First-principles data

| formula | system | functional | remark | ΔZPVE (solid → vapor) [kJ mol⁻¹] |
|---|---|---|---|---|
| solid Ni(C4H7N2O2)2 (C4H7N2O2 has SMILES CC(=N[O-])C(C)=NO) | molecular crystal, space group C2/c | rev-vdW-DF2 | this method missed its lab check on differences between like compounds; the crystal has an imaginary mode | -4.9 |
| sublimation Zn2(C8H18NO)2(Et)2(s) → Zn2(C8H18NO)2(Et)2(g) (C8H18NO has SMILES CC(CN(C)C)C(C)(C)[O-]) | molecular crystal, space group P21/c, 2 formula units per primitive cell | rev-vdW-DF2 | this method missed its lab check on differences between like compounds | -2.3 |
| sublimation 1/2 Zr2(C6H18N4Si)2(NMe2)4(s) → ZrC10H30N6Si(g) (C6H18N4Si has SMILES CN(C)[Si]([N-2])(N(C)C)N(C)C) | molecular crystal, space group C2/c, 2 formula units per primitive cell | rev-vdW-DF2 | this method missed its lab check on differences between like compounds | -4.1 |
| solid C6H16F4N2Si (SMILES C[N+]1(C)CC[N+](C)(C)[Si-2]1(F)(F)(F)F) | molecular crystal, space group P21, 2 formula units per primitive cell | rev-vdW-DF2 | this method missed its lab check on differences between like compounds | -4.9 |
| solid-phase Pd(acac)2 (acac = acetylacetonate) | molecular crystal, space group P21/c, 2 formula units per primitive cell | rev-vdW-DF2 | this method missed its lab check on differences between like compounds | -4.8 |
| solid Hf(BH4)4 | molecular crystal, space group P-43m, 1 formula unit per primitive cell, hypothetical packing copied from the Zr analogue | rev-vdW-DF2 | this method missed its lab check on differences between like compounds; the crystal has an imaginary mode | -1.0 |